Relaxed structures from a DFT study of W on Si's site at the 90° Shockley partial in Si (Fd-3m)

They can include metastable forms and reference structures, such as a clean host or a free molecule. Learned potentials proposed many of the starting structures, and made any amorphous part.

The defect in the dipole's cell (Si575W, charge -1, net moment 1 μB), relaxed in r2SCAN:
576
Lattice="18.8602 -18.9094 0.0129 21.0645 18.9094 -0.0214 0 0 15.3992" pbc="T T T"
Si 21.822 -15.348 0.013
Si 21.736 -12.991 0.012
Si 17.28 -12.21 0.009
Si 23.921 -12.162 0.014
Si 10.546 -9.873 0.009
Si 17.259 -9.843 0.01
Si 23.901 -9.82 0.014
Si 19.486 -9.056 0.013
Si 19.521 -6.696 0.017
Si 26.134 -6.701 0.015
Si 8.26 -5.881 0.006
Si 15.072 -5.898 0.007
Si 21.749 -5.904 0.018
Si 28.344 -5.938 0.041
Si 15.174 -3.531 0.01
Si 21.862 -3.548 0.02
Si 3.674 -2.756 0.011
Si 17.45 -2.759 0.014
Si 24.099 -2.76 0.014
Si 17.753 -0.409 0.022
Si 24.325 -0.407 0.034
Si 1.07 0.396 0.009
Si 19.996 0.395 0.01
Si 20.269 2.746 0.017
Si 7.339 2.791 0
Si 26.987 2.753 0.024
Si 13.749 2.893 0.021
Si 29.325 3.393 0.017
Si 22.519 3.54 0.017
Si 15.96 3.601 0.015
Si 29.356 5.801 0.009
Si 16.02 5.936 0.013
Si 22.623 5.901 0.011
Si 31.599 6.631 -0.013
Si 18.231 6.709 0.008
Si 24.866 6.68 0.014
Si 24.894 9.047 0.003
Si 11.644 9.065 -0.007
Si 18.249 9.056 0.003
Si 13.852 9.82 0.023
Si 20.457 9.849 -0.002
Si 27.13 9.83 0.01
Si 13.827 12.151 0.047
Si 20.419 12.206 -0.012
Si 27.103 12.206 -0.004
Si 22.628 12.997 -0.012
Si 28.407 -3.597 0.056
Si 30.607 -2.864 0.126
Si 3.338 -0.397 0.069
Si 7.628 0.428 0.069
Si 26.549 0.432 0.106
Si 13.357 0.611 0.27
Si 31.053 -0.589 0.534
Si 11.14 0.615 1.257
Si 33.259 -0.592 1.601
Si 11.723 -3.424 1.806
Si 10.581 2.866 1.762
Si 16.306 -16.151 1.917
Si 18.51 -15.35 1.929
Si 18.415 -12.992 1.93
Si 25.024 -12.96 1.924
Si 13.889 -12.261 1.927
Si 20.624 -12.201 1.934
Si 13.891 -9.867 1.924
Si 20.596 -9.845 1.935
Si 27.189 -9.821 1.913
Si 16.131 -9.066 1.937
Si 29.408 -9.098 1.933
Si 9.431 -9.043 1.936
Si 22.805 -9.044 1.939
Si 29.406 -6.78 1.946
Si 16.169 -6.689 1.943
Si 22.836 -6.694 1.942
Si 9.436 -6.637 1.926
Si 18.416 -5.91 1.944
Si 25.051 -5.913 1.938
Si 11.689 -5.824 1.867
Si 25.142 -3.561 1.946
Si 4.831 -3.532 1.939
Si 33.733 -2.874 1.897
Si 20.777 -2.754 1.946
Si 14.062 -2.701 1.913
Si 37.664 0.395 1.857
Si 4.071 2.761 1.927
Si 16.976 2.751 1.944
Si 32.718 3.375 1.907
Si 19.203 3.542 1.946
Si 6.224 3.607 1.903
Si 12.715 3.729 1.926
Si 32.712 5.792 1.908
Si 19.303 5.898 1.935
Si 25.98 5.894 1.948
Si 12.737 6.036 1.934
Si 14.954 6.734 1.938
Si 21.528 6.694 1.937
Si 8.342 6.766 1.865
Si 28.268 9.026 1.931
Si 14.956 9.061 1.943
Si 21.558 9.056 1.926
Si 17.154 9.848 1.926
Si 23.783 9.847 1.927
Si 17.114 12.192 1.914
Si 23.754 12.212 1.917
Si 19.304 12.992 1.91
Si 25.978 13.011 1.92
Si 19.198 15.344 1.891
Si 21.385 16.146 1.898
Si 21.048 18.503 1.892
Si 31.599 -6.015 2.01
Si 18.525 -3.546 1.951
Si 27.355 -2.789 1.971
Si 7.056 -2.704 1.951
Si 14.54 -0.373 2.017
Si 21.012 -0.398 1.963
Si 27.579 -0.428 1.992
Si 4.471 0.414 1.99
Si 16.763 0.397 1.975
Si 23.257 0.405 1.954
Si 30.369 2.63 2.015
Si 23.608 2.751 1.95
Si 25.892 3.529 1.967
Si 28.252 6.623 1.951
Si 31.575 -3.692 2.058
Si 6.786 -0.338 2.102
Si 29.798 0.319 2.282
Si 11.241 -0.341 3.467
Si 34.239 0.333 3.61
Si 36.551 -0.414 3.745
Si 9.468 3.682 3.696
Si 15.06 -13.014 3.847
Si 26.09 -9.072 3.845
Si 12.777 -9.032 3.842
Si 12.795 -6.632 3.823
Si 34.805 -3.601 3.847
Si 10.662 -2.648 3.755
Si 1.079 0.402 3.818
Si 33.979 2.699 3.803
Si 13.689 2.783 3.834
Si 36.201 3.529 3.817
Si 9.451 6.006 3.767
Si 31.607 6.633 3.844
Si 18.24 9.036 3.846
Si 20.447 9.838 3.849
Si 27.152 9.862 3.85
Si 20.412 12.196 3.836
Si 27.146 12.255 3.84
Si 16.017 12.963 3.846
Si 22.618 12.989 3.837
Si 22.514 15.346 3.823
Si 18.1 16.149 3.816
Si 19.637 -16.147 3.854
Si 21.825 -15.344 3.862
Si 21.731 -12.994 3.859
Si 17.284 -12.216 3.854
Si 23.923 -12.196 3.858
Si 10.548 -9.871 3.857
Si 17.262 -9.851 3.857
Si 23.891 -9.853 3.86
Si 19.488 -9.062 3.86
Si 19.524 -6.702 3.864
Si 26.096 -6.744 3.861
Si 28.31 -6.04 3.865
Si 15.057 -5.871 3.866
Si 21.749 -5.906 3.867
Si 8.323 -5.801 3.859
Si 28.331 -3.732 3.874
Si 21.854 -3.55 3.869
Si 15.132 -3.494 3.875
Si 8.311 -3.386 3.85
Si 3.651 -2.763 3.852
Si 24.08 -2.76 3.869
Si 17.427 -2.745 3.878
Si 3.317 -0.404 3.854
Si 17.723 -0.395 3.949
Si 24.298 -0.404 3.881
Si 13.44 0.425 3.91
Si 19.989 0.398 3.923
Si 26.515 0.375 3.884
Si 20.275 2.749 3.877
Si 26.988 2.706 3.905
Si 7.293 2.892 3.855
Si 15.91 3.546 3.865
Si 22.525 3.545 3.879
Si 29.355 5.822 3.908
Si 15.999 5.896 3.86
Si 22.631 5.909 3.865
Si 18.213 6.685 3.858
Si 24.875 6.696 3.87
Si 11.645 6.769 3.856
Si 11.642 9.088 3.863
Si 24.909 9.07 3.855
Si 13.86 9.812 3.874
Si 13.844 12.135 3.898
Si 30.471 -2.88 3.998
Si 29.325 3.423 3.966
Si 7.701 0.602 4.12
Si 29.915 -0.629 4.493
Si 9.906 0.607 5.124
Si 27.739 -0.615 5.598
Si 10.445 2.851 5.63
Si 11.714 -3.433 5.741
Si 33.431 -0.422 5.655
Si 37.683 0.395 5.673
Si 8.356 6.745 5.717
Si 19.218 15.347 5.74
Si 21.403 16.15 5.749
Si 21.09 18.511 5.722
Si 16.294 -16.154 5.767
Si 18.502 -15.358 5.78
Si 18.411 -12.998 5.783
Si 25.021 -12.947 5.797
Si 13.941 -12.206 5.774
Si 20.62 -12.209 5.786
Si 20.589 -9.853 5.788
Si 13.917 -9.829 5.766
Si 27.196 -9.832 5.765
Si 22.797 -9.061 5.785
Si 29.402 -9.068 5.797
Si 9.432 -9.044 5.784
Si 16.152 -9.048 5.78
Si 16.185 -6.68 5.781
Si 22.821 -6.714 5.792
Si 29.401 -6.748 5.809
Si 9.436 -6.643 5.781
Si 31.606 -6.005 5.83
Si 18.43 -5.906 5.789
Si 25.032 -5.945 5.787
Si 11.684 -5.83 5.762
Si 25.098 -3.608 5.795
Si 4.814 -3.547 5.771
Si 18.538 -3.547 5.791
Si 27.308 -2.898 5.785
Si 20.787 -2.751 5.797
Si 33.701 -2.79 5.756
Si 7.025 -2.706 5.766
Si 14.025 -2.695 5.825
Si 21.091 -0.403 5.831
Si 4.304 0.406 5.809
Si 23.341 0.397 5.842
Si 16.96 2.747 5.797
Si 4.072 2.772 5.776
Si 23.617 2.75 5.809
Si 19.194 3.538 5.797
Si 25.893 3.52 5.82
Si 32.86 3.509 5.765
Si 6.231 3.628 5.798
Si 12.659 3.584 5.761
Si 12.703 5.93 5.77
Si 19.299 5.898 5.786
Si 25.98 5.891 5.799
Si 32.785 5.883 5.764
Si 14.921 6.684 5.783
Si 21.526 6.691 5.788
Si 28.234 6.669 5.807
Si 14.944 9.019 5.789
Si 21.556 9.052 5.776
Si 28.26 9.054 5.782
Si 17.147 9.816 5.77
Si 23.779 9.845 5.776
Si 17.122 12.159 5.755
Si 23.747 12.208 5.763
Si 19.306 12.989 5.758
Si 25.97 12.998 5.763
Si 31.575 -3.68 5.876
Si 6.518 -0.372 5.877
Si 16.599 0.405 5.872
Si 30.639 2.682 5.867
Si 14.274 -0.334 5.959
Si 31.254 0.375 6.1
Si 9.811 -0.372 7.311
Si 34.824 -3.633 7.645
Si 10.409 -2.679 7.596
Si 36.718 -0.409 7.634
Si 34.51 0.375 7.562
Si 9.463 3.676 7.59
Si 9.441 5.999 7.646
Si 19.632 -16.15 7.708
Si 21.822 -15.35 7.713
Si 15.072 -12.993 7.705
Si 21.734 -12.993 7.712
Si 17.293 -12.201 7.71
Si 23.921 -12.164 7.713
Si 10.554 -9.858 7.71
Si 17.265 -9.835 7.711
Si 23.899 -9.823 7.713
Si 19.491 -9.052 7.714
Si 12.79 -9.047 7.694
Si 26.108 -9.043 7.691
Si 12.82 -6.663 7.674
Si 19.527 -6.691 7.719
Si 26.132 -6.705 7.709
Si 8.26 -5.88 7.705
Si 15.078 -5.893 7.709
Si 21.755 -5.901 7.72
Si 28.345 -5.941 7.733
Si 28.396 -3.601 7.733
Si 8.184 -3.507 7.694
Si 15.178 -3.527 7.712
Si 21.86 -3.54 7.722
Si 3.675 -2.755 7.711
Si 17.456 -2.755 7.72
Si 24.094 -2.753 7.715
Si 17.766 -0.407 7.737
Si 24.527 -0.416 7.71
Si 26.88 0.321 7.659
Si 1.066 0.396 7.716
Si 20.016 0.394 7.739
Si 20.275 2.746 7.724
Si 27.066 2.695 7.708
Si 34.016 2.713 7.694
Si 7.337 2.792 7.7
Si 13.745 2.893 7.723
Si 29.366 3.446 7.742
Si 22.525 3.539 7.731
Si 15.956 3.602 7.716
Si 36.223 3.55 7.687
Si 29.371 5.838 7.714
Si 16.019 5.937 7.713
Si 22.626 5.901 7.716
Si 11.644 6.748 7.691
Si 18.228 6.711 7.709
Si 24.868 6.685 7.718
Si 31.617 6.652 7.691
Si 11.641 9.073 7.702
Si 18.249 9.057 7.702
Si 24.894 9.052 7.704
Si 13.858 9.805 7.71
Si 27.13 9.835 7.709
Si 20.456 9.852 7.698
Si 13.841 12.13 7.727
Si 20.42 12.208 7.688
Si 27.102 12.21 7.694
Si 16.026 12.94 7.67
Si 22.628 13.001 7.689
Si 22.53 15.359 7.682
Si 18.114 16.137 7.661
Si 30.605 -2.856 7.838
Si 3.336 -0.396 7.772
Si 7.623 0.429 7.767
Si 13.35 0.611 7.971
Si 31.126 -0.591 8.264
Si 11.134 0.616 8.958
Si 33.322 -0.613 9.306
Si 11.723 -3.422 9.507
Si 10.578 2.867 9.462
Si 16.31 -16.15 9.63
Si 18.513 -15.35 9.635
Si 18.416 -12.994 9.635
Si 25.024 -12.956 9.625
Si 13.907 -12.239 9.63
Si 20.623 -12.205 9.636
Si 13.903 -9.851 9.626
Si 20.593 -9.851 9.636
Si 27.19 -9.814 9.615
Si 16.141 -9.055 9.639
Si 22.8 -9.055 9.64
Si 29.402 -9.073 9.643
Si 9.435 -9.036 9.638
Si 16.178 -6.68 9.645
Si 22.83 -6.712 9.644
Si 9.438 -6.633 9.626
Si 18.426 -5.903 9.646
Si 25.042 -5.942 9.639
Si 11.69 -5.821 9.568
Si 25.103 -3.607 9.635
Si 4.83 -3.532 9.641
Si 27.309 -2.85 9.645
Si 33.766 -2.901 9.578
Si 14.063 -2.7 9.614
Si 23.41 0.382 9.642
Si 37.681 0.397 9.6
Si 23.648 2.738 9.642
Si 4.072 2.763 9.629
Si 16.974 2.754 9.645
Si 32.755 3.423 9.614
Si 19.201 3.546 9.646
Si 25.933 3.501 9.639
Si 6.224 3.61 9.604
Si 12.712 3.73 9.626
Si 32.738 5.825 9.612
Si 19.302 5.902 9.635
Si 26 5.877 9.628
Si 12.735 6.037 9.635
Si 14.952 6.734 9.637
Si 21.527 6.698 9.636
Si 8.342 6.772 9.567
Si 28.27 9.037 9.63
Si 14.956 9.06 9.641
Si 21.557 9.059 9.627
Si 17.154 9.847 9.625
Si 23.782 9.85 9.626
Si 17.116 12.189 9.614
Si 23.753 12.215 9.618
Si 19.306 12.991 9.613
Si 25.978 13.011 9.621
Si 19.204 15.342 9.598
Si 21.389 16.146 9.605
Si 21.061 18.504 9.615
Si 29.402 -6.746 9.661
Si 31.618 -6.053 9.682
Si 31.62 -3.746 9.725
Si 18.538 -3.539 9.655
Si 7.055 -2.704 9.652
Si 20.794 -2.748 9.653
Si 27.721 -0.546 9.701
Si 14.536 -0.372 9.716
Si 21.11 -0.399 9.657
Si 4.47 0.415 9.693
Si 16.756 0.4 9.674
Si 30.438 2.69 9.715
Si 28.259 6.641 9.652
Si 6.785 -0.338 9.803
Si 30.041 0.36 10.067
Si 11.237 -0.341 11.166
Si 34.184 0.307 11.356
Si 9.467 3.684 11.397
Si 12.779 -9.027 11.543
Si 26.107 -9.044 11.549
Si 12.797 -6.629 11.524
Si 10.661 -2.648 11.454
Si 36.518 -0.421 11.465
Si 1.089 0.405 11.534
Si 33.966 2.684 11.516
Si 13.688 2.783 11.532
Si 36.189 3.521 11.523
Si 9.45 6.008 11.467
Si 31.61 6.644 11.544
Si 18.238 9.039 11.548
Si 24.912 9.063 11.546
Si 20.41 12.196 11.54
Si 27.147 12.254 11.541
Si 16.017 12.955 11.546
Si 22.617 12.988 11.54
Si 22.512 15.344 11.53
Si 18.094 16.146 11.519
Si 19.642 -16.144 11.56
Si 21.829 -15.339 11.565
Si 15.055 -13.019 11.551
Si 21.737 -12.986 11.561
Si 17.28 -12.218 11.558
Si 23.931 -12.184 11.56
Si 10.552 -9.866 11.558
Si 17.262 -9.852 11.559
Si 23.904 -9.836 11.562
Si 19.488 -9.063 11.562
Si 19.53 -6.702 11.566
Si 26.127 -6.706 11.568
Si 15.059 -5.868 11.566
Si 21.756 -5.905 11.568
Si 28.337 -5.947 11.593
Si 8.323 -5.801 11.56
Si 21.872 -3.55 11.573
Si 28.408 -3.605 11.56
Si 34.804 -3.614 11.55
Si 15.136 -3.492 11.575
Si 8.31 -3.386 11.55
Si 3.649 -2.765 11.556
Si 24.105 -2.766 11.57
Si 30.621 -2.804 11.612
Si 17.431 -2.743 11.576
Si 3.324 -0.405 11.562
Si 17.736 -0.395 11.632
Si 24.451 -0.428 11.589
Si 13.435 0.425 11.607
Si 20.01 0.395 11.589
Si 26.719 0.384 11.612
Si 20.283 2.748 11.566
Si 27.03 2.718 11.584
Si 7.293 2.893 11.555
Si 22.536 3.54 11.559
Si 15.907 3.551 11.564
Si 29.364 5.832 11.598
Si 15.997 5.903 11.562
Si 22.636 5.904 11.555
Si 18.211 6.688 11.557
Si 24.883 6.687 11.55
Si 11.643 6.773 11.556
Si 11.639 9.093 11.563
Si 13.86 9.81 11.574
Si 20.446 9.839 11.55
Si 27.153 9.862 11.551
Si 13.843 12.129 11.597
Si 29.342 3.445 11.66
Si 7.702 0.603 11.82
W 29.144 -0.887 11.907
Si 9.906 0.608 12.824
Si 33.186 -0.467 13.331
Si 10.446 2.851 13.33
Si 11.714 -3.433 13.44
Si 33.68 -2.799 13.446
Si 37.666 0.389 13.377
Si 8.356 6.748 13.418
Si 19.204 15.346 13.447
Si 21.079 18.509 13.427
Si 16.287 -16.159 13.47
Si 18.497 -15.358 13.482
Si 18.41 -12.998 13.484
Si 25.023 -12.944 13.497
Si 13.915 -12.229 13.474
Si 20.621 -12.204 13.487
Si 13.906 -9.847 13.465
Si 20.595 -9.847 13.488
Si 27.196 -9.829 13.466
Si 16.143 -9.057 13.48
Si 29.398 -9.061 13.495
Si 9.431 -9.045 13.484
Si 22.806 -9.046 13.486
Si 16.181 -6.687 13.48
Si 22.84 -6.695 13.494
Si 29.402 -6.739 13.516
Si 9.435 -6.644 13.482
Si 31.606 -6.011 13.532
Si 18.427 -5.91 13.487
Si 25.057 -5.91 13.493
Si 11.683 -5.83 13.462
Si 31.56 -3.697 13.544
Si 18.54 -3.55 13.489
Si 25.165 -3.565 13.488
Si 4.815 -3.55 13.472
Si 20.791 -2.754 13.491
Si 27.388 -2.784 13.523
Si 7.025 -2.707 13.466
Si 14.024 -2.695 13.522
Si 21.087 -0.404 13.499
Si 4.313 0.408 13.512
Si 23.331 0.395 13.48
Si 30.568 2.554 13.534
Si 16.962 2.748 13.491
Si 23.614 2.748 13.491
Si 4.076 2.773 13.477
Si 19.197 3.538 13.486
Si 25.885 3.529 13.486
Si 32.792 3.452 13.464
Si 6.233 3.63 13.499
Si 12.66 3.583 13.459
Si 32.755 5.841 13.461
Si 12.704 5.929 13.466
Si 19.3 5.897 13.482
Si 25.98 5.896 13.486
Si 14.919 6.691 13.487
Si 21.528 6.688 13.48
Si 28.237 6.664 13.5
Si 14.939 9.03 13.497
Si 21.557 9.049 13.473
Si 28.261 9.05 13.483
Si 17.145 9.818 13.474
Si 23.782 9.837 13.472
Si 17.116 12.16 13.461
Si 23.749 12.202 13.462
Si 19.301 12.989 13.461
Si 25.971 12.995 13.464
Si 21.392 16.148 13.453
Si 6.523 -0.373 13.579
Si 30.821 0.142 13.583
Si 16.6 0.405 13.555
Si 27.645 -0.438 13.692
Si 14.274 -0.334 13.652
Si 9.815 -0.372 15.011
Si 34.392 0.341 15.194
Si 10.41 -2.68 15.296
Si 36.637 -0.413 15.306
Si 9.465 3.675 15.289
Si 9.443 5.998 15.344
Si 19.633 -16.15 15.405
Si 15.057 -13.009 15.401
Si 12.781 -9.058 15.392
Si 26.108 -9.039 15.392
Si 12.815 -6.67 15.373
Si 34.788 -3.628 15.355
Si 8.185 -3.508 15.394
Si 33.981 2.685 15.377
Si 36.195 3.534 15.382
Si 11.647 6.742 15.386
Si 16.015 12.946 15.376
Si 22.529 15.356 15.379
Si 18.083 16.138 15.363
